Computed values

compound	symmetry	system	theory	remark	result
Mn3Fe4	I4mm	-	r2SCAN	doubtful	magnetic moment per atom 1.85 Bohr magnetons per atom
intermetallic Ti₂Pd₂InBi	I4̄2d, tetragonal	-	PBEsol	doubtful	m_e* 0.86 m_e
TiNb3Co4Si4	Pm	-	HSE06	-	E_f -0.07 eV atom⁻¹
In4GaAs4Sb	Cm	neutral As vacancy (site 1 of 4), 30-atom cell, from the pure elements	vdW-DF2	doubtful: it includes the strain energy of another functional's geometry	defect formation enthalpy ΔH_f 1.15 eV
ordered Zn₀.₂Cd₀.₈Se₀.₂S₀.₈	P1, triclinic	-	Stillinger-Weber (force field)	-	Hill-averaged shear modulus G_H 38.67 GPa; Hill Young's modulus E_H 96.51 GPa; maximum zone-centre vibrational frequency of the computational cell 421.6 1/cm; E_mix (ref. ZnCd₄Se₅ and ZnCd₄S₅, both I4̄) 3.051 meV atom⁻¹; VRH Poisson's ratio 0.248; polycrystalline longitudinal sound velocity 4.841 km/s
intermetallic Mn₃Co₂Pt₂Ni₅	Pm, monoclinic	neutral cobalt antisite on the manganese site (next to 4 Co, 4 Ni and 4 Pt), 24-atom host supercell, chemical potentials taken from the elemental phases	PBEsol	-	defect formation enthalpy ΔH_f 0.32 eV
Mo2Rh2Pt5	C2/m	(100) surface, 16.5 Å film	r2SCAN	-	surface energy σ 2.28 J/m2
intermetallic Ba₃Mg₄La	P4/mmm, tetragonal	zirconium substituting for lanthanum, 1 in every 4 substituted	vdW-DF3-opt2	-	density of states N(E) averaged over approximately E_F ± 0.4 eV 0.985 states/eV per atom
6R-TaSe₂	-	lanthanum substituting for tantalum (site 1 of 2), 1 in every 8 substituted	HSE06	doubtful: the cells may differ in a second way, such as a distortion that only some of them made, so their differences needn't come from the stated change	density of states N(E) averaged over approximately E_F ± 0.4 eV 0.348 states/eV per atom
yttrium scandium hafnium nitride (YSc₂Hf₃N₆)	C2/m, monoclinic	(010)-oriented surface, t_film = 9.6 Å	HSE06	-	calculated energy gap 0.00 eV
intermetallic SrAg₄Zn	P3m1, trigonal	-	r2SCAN	-	lattice parameter a 5.748 Å; lattice constant c 4.416 Å
Sr₄Nb₃SbO₁₄	Cm, monoclinic	-	r2SCAN	doubtful: the cell and its end members may not have kept one structure	E_mix (ref. Sr₂Nb₂O₇ and Sr₂Sb₂O₇, both Cmc21) -5.066 meV atom⁻¹